Simulation summary

When ZrTiTe (Pnma) is calculated with DFT (r2SCAN), the heat of formation is -0.69 eV per atom.
We ran DFT (r2SCAN) on TiRhCuAl (F-43m) and found that its heat of formation is -0.67 eV per atom.
When In<sub>2</sub>SnBi (P4/mmm) is calculated with r²SCAN+rVV10, the heat of formation is 0.09 eV per atom.
We ran DFT (r2SCAN) on Zr<sub>2</sub>MoRu (P4/mmm) and found that its heat of formation is -0.31 eV per atom.
When NiRuAl<sub>2</sub> (P4/mmm) is calculated with DFT (r2SCAN), the heat of formation is -0.74 eV per atom.
We ran DFT (r2SCAN) on CuCrTiS<sub>4</sub> (Ima2) and found that its heat of formation is -1.15 eV per atom.
We ran DFT (r2SCAN) on Rb<sub>6</sub>Au<sub>4</sub>F (P4/mnc) and found that its heat of formation is -0.76 eV per atom.
We ran DFT (r2SCAN) on Ti<sub>15</sub>Si<sub>9</sub>C (P6<sub>3</sub>mc) and found that its heat of formation is -0.85 eV per atom.
When Br4I2ThTl2 (C2/m) is calculated with r²SCAN+rVV10, the heat of formation is -1.37 eV per atom.
We ran DFT (r2SCAN) on NaCl-type NpS and found that its heat of formation is -2.02 eV per atom.
When CaPtTeO<sub>6</sub> (P312) is calculated with DFT (r2SCAN), the heat of formation is -1.57 eV per atom.
We ran DFT (r2SCAN) on SrGa2S4 (I422) and found that its heat of formation is -1.34 eV per atom.
We ran DFT (r2SCAN) on IrSbSe (Pca2<sub>1</sub>) and found that its heat of formation is -0.55 eV per atom.
When VW4Cr5 (P4/mmm) is calculated with DFT (r2SCAN), the heat of formation is 0.11 eV per atom.
When Na2PtH2F8 (C2/m) is calculated with DFT (r2SCAN), the heat of formation is -2.11 eV per atom.
When LiRaAs (P63/mmc) is calculated with r²SCAN+rVV10, the heat of formation is -1.08 eV per atom.
We ran DFT (r2SCAN) on Au7In2SnBi2 (C2/m) and found that its heat of formation is -0.02 eV per atom.
We ran r²SCAN+rVV10 on C<sub>6</sub>H<sub>14</sub>MgN<sub>8</sub>O<sub>14</sub> (P-1) and found that its heat of formation is -0.56 eV per atom.
When CaPdIn<sub>6</sub> (P4/mmm) is calculated with DFT (r2SCAN), the heat of formation is -0.37 eV per atom.
We ran DFT (r2SCAN) on Ba3Pd3In (Cmcm) and found that its heat of formation is -0.60 eV per atom.
We ran DFT (r2SCAN) on Sr<sub>2</sub>BeZrS<sub>5</sub> (Cmc2<sub>1</sub>) and found that its heat of formation is -1.94 eV per atom.
We ran DFT (r2SCAN) on Ni<sub>6</sub>Sn<sub>2</sub>Si (P-62m) and found that its heat of formation is -0.23 eV per atom.
When PdAg (P-6m2) is calculated with DFT (r2SCAN), the heat of formation is -0.07 eV per atom.
When NiO<sub>2</sub> (P6<sub>3</sub>/mmc) is calculated with r²SCAN+U+rVV10, the heat of formation is -0.65 eV per atom.
We ran r²SCAN+U on Mg<sub>6</sub>NiCoO<sub>8</sub> (P4/mmm) and found that its heat of formation is -2.60 eV per atom.
When TiTaZn (Cmme) is calculated with DFT (r2SCAN), the heat of formation is -0.06 eV per atom.
We ran r²SCAN+U on ThPu2F11 (Ibam) and found that its heat of formation is -4.14 eV per atom.
When K2NpF8 (I4/mmm) is calculated with r²SCAN+U, the heat of formation is -3.13 eV per atom.
When Y(HSeO<sub>3</sub>)(SeO<sub>3</sub>)·2H<sub>2</sub>O (P2<sub>1</sub>2<sub>1</sub>2<sub>1</sub>) is calculated with r²SCAN+rVV10, the heat of formation is -1.50 eV per atom.
We ran DFT (r2SCAN) on NbNi15Sn4 (P4/mmm) and found that its heat of formation is -0.17 eV per atom.
When Ag<sub>14</sub>InGa (Amm2) is calculated with DFT (r2SCAN), the heat of formation is 0.00 eV per atom.
We ran DFT (r2SCAN) on Hf<sub>2</sub>Pd<sub>3</sub> (C2/m) and found that its heat of formation is -0.69 eV per atom.